Simulation summary

| formula | system | method | remark | activation barrier relative to the adsorbed reactants [eV] | ETS (relative to separated reactants) [eV] | backward activation energy Ea,b (adsorbed products as reference) [eV] | ΔE_overall (maximum of later-state minus earlier-state energy, incl. desorption) [eV] |
|---|---|---|---|---|---|---|---|
| amorphous SiO₂ with a surface OH density of 4.1 nm⁻² | etch step (*O)Si(OH)3 + H2O(g) + H2O(g) → *OH + H2O(g) + Si(OH)4(g) (H2O breaking the last Si-O back bond, with a second H2O as the proton's relay; once the site has reacted with 2 H2O), at the Si that starts bonded to O at 1.62, O at 1.63, O at 1.63 and O at 1.63 Å, whose 1.63 Å bond breaks, 1.45 nm² cell | r2SCAN+rVV10 | this method missed its lab check on barriers; one patch of a glass that a learned potential made; one site of one small amorphous model; the saddle may be that of another motion; the surface is metastable, as it has a lower form | 1.65 | 0.17 | 1.15 | 2.27 |